{"formula": "SrTiO₃ with an amorphous structure", "case": "reaction Sr-O + NH3 → Sr-NH2 + H-O of one molecule with one Sr-O bond, at a representative 2.5 Å Sr–O bond, with the attacked Sr coordinated by 8 O, and the leaving O by 1 Ti and 3 Sr at 94°, 106° and 114° to that bond", "xc": "r2SCAN+rVV10", "remark": "a learned potential made the glass; other bonds change too", "zero-point vibrational energy correction for the pre-reactive complex with respect to the separated molecule and glass [eV]": 0.14, "ZPE(TS) − ZPE(free gas) − ZPE(empty glass) [eV]": 0.04, "ZPE correction to the reaction energy (from the gas-phase molecule and pristine glass) [eV]": 0.07}
{"formula": "silicon (amorphous, hydrogenated, 10 at.% H, cell formula H₁₂Si₁₀₈)", "case": "reaction Si-H + HBr → Si-Br + H2 of one molecule with one Si-H bond, for a typical Si–H bond of 1.5 Å, d(Si–H) = 1.50 Å and d(Si–Si) = 2.33, 2.35, 2.48 Å at the attacked Si, departing H coordinated to 1 Si", "xc": "r2SCAN+rVV10", "remark": "a learned potential made the glass; some cells of the glass have a lower form", "zero-point vibrational energy correction for the pre-reactive complex with respect to the separated molecule and glass [eV]": 0.03, "ZPE(TS) − ZPE(free gas) − ZPE(empty glass) [eV]": 0.02, "ZPE correction to the reaction energy (relative to the free gas and the empty glass, by-product removed to the gas phase) [eV]": -0.07}
{"formula": "Ta₂O₅ with an amorphous structure", "case": "reaction Ta-O + CH3OH → Ta-OCH3 + H-O of one molecule with one Ta-O bond, scission of a representative 1.84 Å bond, with 6 O around the attacked tantalum and 2 Ta subtending 145° at the leaving oxygen", "xc": "r2SCAN+rVV10", "remark": "a learned potential made the glass; other bonds change too; includes a lasting rearrangement of the glass", "zero-point vibrational energy correction for the pre-reactive complex with respect to the separated molecule and glass [eV]": 0.10}
{"formula": "SnO₂ with an amorphous structure", "case": "reaction Sn-O + H2O → Sn-OH + H-O of one molecule with one Sn-O bond, representative scissile bond of 2.22 Å, attacked Sn center 7-fold coordinated by O, departing O 3-fold by Sn, angled 113° and 139° from that bond", "xc": "r2SCAN+rVV10", "remark": "a learned potential made the glass; other bonds change too", "zero-point vibrational energy correction for the pre-reactive complex with respect to the separated molecule and glass [eV]": 0.13}
{"formula": "non-crystalline SiOₓ of composition x = 1.75 (Si₄₀O₇₀ cell)", "case": "reaction Si-O + HCl → Si-Cl + H-O of one molecule with one Si-O bond, at a typical bond of length 1.62 Å, where the Si under attack has 3 O and 1 Si neighbors and the departing O has 2 Si, at 156° to the bond", "xc": "r2SCAN+rVV10", "remark": "the glass is a bond-switching model", "zero-point vibrational energy correction for the pre-reactive complex with respect to the separated molecule and glass [eV]": 0.08, "ZPE correction to the reaction energy (from the gas-phase molecule and pristine glass) [eV]": 0.15}
{"formula": "amorphous SiOCN with 11 at.% H (Si₄₀O₄₀N₁₈C₁₀H₁₄ model)", "case": "reaction Si-C + HCl → Si-Cl + H-C of one molecule with one Si-C bond, a single 1.98 Å bond, picked for its low TS energy, between the attacked Si (bound to 3 O, 1 C) and the leaving C (bound to 2 H, 2 Si, angles to the bond 101°, 102°, 140°)", "xc": "r2SCAN+rVV10", "remark": "the glass is a bond-switching model; includes a lasting rearrangement of the glass", "zero-point vibrational energy correction for the pre-reactive complex with respect to the separated molecule and glass [eV]": 0.05, "ZPE correction to the reaction energy (from the gas-phase molecule and pristine glass) [eV]": 0.16}
{"formula": "porous organosilica glass (SiCOH) with Me/Si = 2/3 (simulation cell: Si₂₇C₁₈O₄₅H₅₄)", "case": "reaction Si-O + H2S → Si-SH + H-O of one molecule with one Si-O bond, cleavage of one 1.63 Å bond chosen for a low-lying product, between an attacked Si bonded to 3 O and 1 C and a leaving O bridging 2 Si at an angle of 151°", "xc": "r2SCAN+rVV10", "remark": "the glass is a bond-switching model", "zero-point vibrational energy correction for the pre-reactive complex with respect to the separated molecule and glass [eV]": 0.05, "ZPE correction to the reaction energy (from the gas-phase molecule and pristine glass) [eV]": 0.12}